Calculated properties

rhombohedral silver telluride (Ag4Te3) in R-3m | DFT (PBEsol) | formation energy: 0.02 eV atom⁻¹
Ge3Si3N8 in Cc | MACE-MPA-0 (machine-learned potential) | formation energy: -0.62 eV atom⁻¹
monoclinic ordered Sn0.5Ge0.5S0.5Se1.5 in Cm, two-dimensional (2D) nanosheet, 1 layer | r²SCAN+D3(BJ) (remark: doubtful: it includes the strain energy of another functional's geometry) | formation energy: -0.26 eV atom⁻¹
orthorhombic rubidium lead iodide (RbPbI3) in Pnma | PET-OMat-S (machine-learned potential) | formation energy: -1.14 eV atom⁻¹
orthorhombic lanthanum titanium silicide (LaTiSi2) in Pmn21 | DFT (PBEsol) | formation energy: -0.66 eV atom⁻¹
orthorhombic intermetallic Ru2CoCuAl2 in Cmmm | MACE-MPA-0 (machine-learned potential) | formation energy: -0.30 eV atom⁻¹
Bi3Sb3Se8S, two-dimensional (2D) nanosheet | PBEsol+D3(BJ) (remark: doubtful: it includes the strain energy of another functional's geometry) | formation energy: -0.19 eV atom⁻¹
hexagonal GeO2 | DFT (PBE) | formation energy: -1.60 eV atom⁻¹ [experiment: formation enthalpy -132.2 kcal/mol, or -1.911 eV/atom (hexagonal, 298 K)]
monoclinic cobalt nickel silicide (Co3NiSi2) in Pm | DFT (PBEsol) | formation energy: -0.56 eV atom⁻¹
Sc2Ge2Se3S2 in P-3m1 | SCAN (remark: doubtful: it includes the strain energy of another functional's geometry) | formation energy: -1.14 eV atom⁻¹
Zr3S2Se2Te2 in C2 | PET-OMat-S (machine-learned potential) (remark: doubtful: it includes the strain energy of another functional's geometry) | formation energy: -1.26 eV atom⁻¹
double perovskite AgCs2SbCl6 in Fm-3m | PET-OMat-S (machine-learned potential) | formation energy: -1.47 eV atom⁻¹
GeSiO4 in Pc | SCAN (remark: doubtful: it includes the strain energy of another functional's geometry) | formation energy: -2.41 eV atom⁻¹
monoclinic SbPO4 in P21/m, two-dimensional (2D) nanosheet, 1 layer | PBE+D3(BJ) | formation energy: -1.85 eV atom⁻¹
hexagonal tantalum niobium vanadium nitride (Ta4NbVN6) in P-6 | rSCAN (remark: doubtful: it includes the strain energy of another functional's geometry) | formation energy: -1.31 eV atom⁻¹
HfZr4TaNbN7 in Cm | DFT (PBE) | formation energy: -1.54 eV atom⁻¹
rhombohedral ordered In0.5Ga0.5S0.5Se0.5 in R3m, two-dimensional (2D) nanosheet, 1 layer | PBE+D3(BJ) | formation energy: -0.50 eV atom⁻¹
triclinic SnZnCu2STeSe2 in P1 | PET-OMat-S (machine-learned potential) | formation energy: -0.36 eV atom⁻¹
rhombohedral ordered InP0.2As0.4Sb0.4 in R3m | DFT (PBE) | formation energy: -0.16 eV atom⁻¹
orthorhombic zirconium vanadium cobalt silicide (ZrVCo2Si2) in Pmn21 | r2SCAN meta-GGA (remark: doubtful: it includes the strain energy of another functional's geometry) | formation energy: -0.63 eV atom⁻¹
cubic cadmium oxide (CdO) in F-43m | DFT-LDA | formation energy: -1.20 eV atom⁻¹ [experiment: CdO (NaCl structure, Fm-3m): formation enthalpy -61 kcal/mol]
monoclinic tantalum titanium vanadium silicide (Ta2TiVSi8) in Cm | DFT (PBE) (remark: doubtful: it includes the strain energy of another functional's geometry) | formation energy: -0.35 eV atom⁻¹
monoclinic zirconium tungsten oxide (ZrWO4) in Pc | DFT (PBE) | formation energy: -2.45 eV atom⁻¹
trigonal Si2SbAs3O14 in P3 | DFT (PBEsol) | formation energy: -1.40 eV atom⁻¹